DFT results

[PBEsol (partly with r2SCAN force constants) + T-matrix and Boltzmann transport] 3C-SiC in F-43m, Pt on C's site, charge +2, no free-carrier scattering, 1e20 defects/cm³ (remark: the same calculation in r2SCAN missed its lab check on dopants that give free carriers; the defect's scattering is probably a little low; from a small supercell, whose images affect the defect strongly): κL reduction at 300 K = 67 %, defect contribution to the thermal resistivity at 300 K = 4.2 m K/kW
[PBEsol (partly with r2SCAN force constants) + T-matrix and Boltzmann transport] periclase (MgO), Sb_{Mg} defect, charge +3, no free-carrier scattering, 1e20 defects/cm³ (remark: the same calculation in r2SCAN missed its lab check on dopants that give free carriers; the defect's scattering is probably a little low): κL reduction at 300 K = 34 %, defect contribution to the thermal resistivity at 300 K = 9.4 m K/kW
[HSE06 (partly with r2SCAN force constants) + T-matrix and Boltzmann transport] ZnInGaO4 in R3m, Sc on Zn's site, ordered model, charge +1, no free-carrier scattering, 1e20 defects/cm³, averaged over directions (remark: the same calculation in r2SCAN missed its lab check on dopants that give free carriers; the defect's scattering is probably a little low; the real, disordered material conducts heat much less well; probably a little high, from the phonon mesh): κL reduction at 300 K = 4.5 %, defect contribution to the thermal resistivity at 300 K = 1.8 m K/kW
[r2SCAN + T-matrix and Boltzmann transport] cubic diamond (C), Nb_{C} defect, charge +1, Nb relaxed off the site, no free-carrier scattering, 1e20 defects/cm³ (remark: this method missed its lab check on dopants that give free carriers): κL reduction at 300 K = 82 %, defect contribution to the thermal resistivity at 300 K = 1.9 m K/kW